Task: estimate the r2SCAN result for orthorhombic ScCuAl (Imma, no. 74).
Answer: elastic constant C44 68.5 GPa, elastic constant C55 66.0 GPa and elastic constant C66 62.3 GPa